HSE06 hybrid DFT run on antifluorite Mg2Ge (space group Fm-3m), at 1 GPa finished: theoretical minimum direct energy gap = 1.942 eV [expt.: Mg2Ge (Fm-3m) at ambient pressure: smallest direct gap = 1.64 eV]
HSE06@PBE run on tetragonal LaSi2NbO8 (space group I-4m2), ε_biax = +2.4% in the (100) plane, all other strains zero finished: theoretical minimum direct energy gap = 4.112 eV